Formula & Symmetry & Case & Method & Remark & Result \\
\hline
Sc/Ta co-substituted rutile TiO2 (1 Sc and 1 Ta per 8 f.u., each replacing one Ti) & - & most stable arrangement identified, unstressed, Cm (No. 8), ideal rutile frame with a ≤ b, mechanically clamped monodomain at 0 K & r2SCAN+rVV10 with PBEsol's Born charges and ε∞ & this method missed its lab check; functionals give different space groups; seems to include a switch that may be irreversible; the cell is polar, so this may be a frozen ferroelectric's response; undoped rutile TiO2 comes out much too soft & ΔD/(ε_0 ΔE) along b between E = ±1 MV/cm 210; induced dipole moment per unit volume along b at 1 MV/cm (dielectrically stiffer sense) 15.51 μC/cm²; energy stored per unit volume in a 1 MV/cm field along the stiffer of the ±b directions 6.16 J/cm³; electric-field-induced polarisation under 1 MV/cm in the more polarisable sense of the b axis 21.57 μC/cm²; energy-storage density W at E = 1 MV/cm (E ∥ b, softer polarity) 6.44 J/cm³ \\
adsorbate-free Ge(001)-(2×1) & - & reaction Si2H6(g) → Si2H5* + H* (dissociative adsorption; Si2H5 goes to the Ge atom and H to the Ga atom) at the two atoms of one dimer (bare Ge and bare Ga), surface supercell of 2.56 nm² & RPBE//r2SCAN+rVV10 & not checked against measurements & adsorption energy of the reactant before it reacts (negative values mean binding) 0.26 eV; energy of the product relative to the separated reactants -0.28 eV \\
gaseous ZrCp(NMe2) & - & name: (cyclopentadienyl)(dimethylamido)zirconium & r2SCAN-D4//ωB97X-D3(BJ) & not checked against measurements; a ground state's spin is unsure & EA (adiabatic) 0.42 eV; vertical electron detachment energy of the anion 0.40 eV \\
zinc-blende indium arsenide & F-43m, No. 216 & Si in an interstitial position (Si_i), q = +2, no scattering by free electrons or holes & PBEsol (partly with r2SCAN force constants) + T-matrix and Boltzmann transport & the same calculation in r2SCAN missed its lab check on dopants that give free carriers; the defect's scattering is probably a little low; the host's gap nearly or wholly closes in this functional & defect density threshold for 10% suppression of κ_ph at T = 300 K 1.4e+19 cm⁻³; defect density threshold for 50% suppression of κ_ph at T = 300 K 2.9e+20 cm⁻³ \\
gas-phase dissociative ionization e⁻ + ZrCpH2 → ZrCpH + H⁺ + 2 e⁻ & - & - & r2SCAN-D4//ωB97X-D3(BJ) & not checked against measurements & minimum energy thermochemically required for the reaction at 0 K 16.47 eV \\
polar Pca2₁ phase of Hf0.5Zr0.5O2 with 6.25 cat.% Si & - & mechanically free, single Hf15Zr15Si2O64 SQS, monodomain, long axis as 1, polarization as 3, sign of P taken from the fluorite reference & DFT (r2SCAN) & not checked against measurements & d33,f (clamped film, along c) -13.04 pm/V \\
CH2CH2I on CH3/Ru(0001) at a precoverage of 5.9 CH3/nm² & - & A = 1.02 nm² & RPBE//rev-vdW-DF2 & the same calculation in rev-vdW-DF2 missed its lab check on clean surfaces; an adsorbed state may be short-lived & formation energy relative to CH4(g), HI(g) and H2(g) 2.80 eV \\
Q³ α-cristobalite SiO2(101) surface (4.9 SiOH nm⁻²) & - & band of the skeletal bend at C bonded to Mo and O (mixed with the skeletal bend at Mo bonded to five C and O; antisymmetric Mo-C stretch of C bonded to Mo and O; the 4th highest in wavenumber of 4 such; 5 modes per cell) at the reacting site after the step Mo(CO)6 → Mo(CO)5* + CO, simulation cell of 1.6 nm² & DFT (PBEsol) & not checked against measurements; the product may have lower forms; less sure, as it couples to atoms that were held; rough, from few k-points & absolute IR intensity A per cell (E ∥ surface, both directions summed) 170 km/mol \\